NaYSeTe in I212121, +1.6% biaxial strain parallel to (001), zero out-of-plane strain by HSEsol -> calculated E_gap 2.9 eV